DFT results

When an O atom (bonded to 3 In at 2.12 to 2.23 Å) in a-InGaZnO4 model prepared by cooling at 3 K/ps (defect-free, quenched sample 2) is calculated with LAK on r²SCAN geometries (remark: such values missed their lab check; a learned potential made the glass), the C_Q (e²qQ/h) of ¹⁷O is 4.20 MHz.